Computed values

SnGeSi4 (Cm), +2.4% uniaxial strain along [100]
functional: DFT (r2SCAN)
d_max from Si to its first coordination shell: 2.630 Å
average transverse strain: -0.417 %

TiVSi4 (Amm2), +3% uniaxial strain along [001]
functional: DFT-PBE
d_max from Si to its first coordination shell: 3.108 Å
average transverse strain: -0.571 %

orthorhombic platinum silicide (Pnma, orthorhombic)
functional: DFT-PBEsol
d_max from Si to its first coordination shell: 2.859 Å

monoclinic Ge2SiN4 (P21/m, monoclinic), +1% [100] uniaxial strain
functional: DFT-PBEsol
d_max from Si to its first coordination shell: 1.771 Å
average transverse strain: -0.298 %

orthorhombic W2GeSi3 (Cmmm, orthorhombic), pressurized to 5 GPa
functional: DFT-PBEsol
d_max from Si to its first coordination shell: 2.654 Å
(V − V0)/V0: -2.133 %

monoclinic TiZrGe2Si2 (C2, monoclinic), +3% isotropic strain within the (001) plane
functional: DFT (r2SCAN)
d_max from Si to its first coordination shell: 3.421 Å
lattice strain perpendicular to the (001) planes: -1.126 %

orthorhombic hafnium orthosilicate (HfSiO4) (Cmmm, orthorhombic), -2.4% isotropic strain within the (100) plane
functional: DFT-PBE
d_max from Si to its first coordination shell: 1.846 Å
lattice strain perpendicular to the (100) planes: 1.301 %

monoclinic GeSi2N4 (P21/m, monoclinic), +2.4% [001] uniaxial strain
functional: DFT-PBE
d_max from Si to its first coordination shell: 1.768 Å
average transverse strain: -0.663 %

monoclinic SiGe (Cm, monoclinic), +3% isotropic strain within the (001) plane
functional: DFT-PBE
d_max from Si to its first coordination shell: 2.496 Å
lattice strain perpendicular to the (001) planes: -1.095 %

La2AuGe3Si3 (Amm2), at 2 GPa
functional: DFT-PBEsol
d_max from Si to its first coordination shell: 2.427 Å
(V − V0)/V0: -2.230 %

orthorhombic Pt3Zn3Si2 (Pmmm, orthorhombic)
functional: DFT-PBEsol
d_max from Si to its first coordination shell: 2.796 Å

GeSi3O8 (C2), at 12 GPa
functional: DFT-PBEsol
d_max from Si to its first coordination shell: 1.625 Å
(V − V0)/V0: -28.04 %

orthorhombic titanium monosilicide (TiSi) (Cmmm, orthorhombic), +2% isotropic strain within the (100) plane
functional: DFT-PBEsol
d_max from Si to its first coordination shell: 2.851 Å
lattice strain perpendicular to the (100) planes: -1.994 %

Ni4SiGe3 (Pm), +2% uniaxial strain along [001]
functional: DFT-PBEsol
d_max from Si to its first coordination shell: 2.446 Å
average transverse strain: -0.627 %

monoclinic NiHfGeSi (Pm, monoclinic), +2.4% isotropic strain within the (001) plane
functional: DFT-PBE
d_max from Si to its first coordination shell: 2.469 Å
lattice strain perpendicular to the (001) planes: -2.337 %

monoclinic SiSn (Cm, monoclinic), +1% isotropic strain within the (100) plane
functional: DFT-PBEsol
d_max from Si to its first coordination shell: 2.716 Å
lattice strain perpendicular to the (100) planes: -0.478 %

triclinic SiGeO4 (P1, triclinic)
functional: DFT (r2SCAN)
d_max from Si to its first coordination shell: 1.637 Å

monoclinic ZnMgSi2N4 (P21, monoclinic), -1.5% [001] uniaxial strain
functional: DFT-PBE
d_max from Si to its first coordination shell: 1.772 Å
average transverse strain: 0.415 %

monoclinic Sn3Ge2Si (Cm, monoclinic), -2.4% [100] uniaxial strain
functional: DFT (r2SCAN)
d_max from Si to its first coordination shell: 2.609 Å
average transverse strain: 0.480 %

Co4NiSi10 (Immm)
functional: DFT-PBEsol
d_max from Si to its first coordination shell: 2.685 Å

orthorhombic Zr4SiC (Imma, orthorhombic), -0.8% isotropic strain within the (001) plane
functional: DFT-PBEsol
d_max from Si to its first coordination shell: 2.583 Å
lattice strain perpendicular to the (001) planes: 1.046 %

monoclinic Mn2SiTeO7 (Cm, monoclinic), -1.6% isotropic strain within the (001) plane
functional: DFT-PBEsol
d_max from Si to its first coordination shell: 1.858 Å
lattice strain perpendicular to the (001) planes: 0.830 %

orthorhombic Si2GeO6 (C222, orthorhombic), +2.4% [100] uniaxial strain
functional: DFT-PBEsol
d_max from Si to its first coordination shell: 1.622 Å
average transverse strain: -0.850 %

E-phase NiTiSi, -1.5% [010] uniaxial strain
functional: DFT-PBE
d_max from Si to its first coordination shell: 2.627 Å
average transverse strain: 0.486 %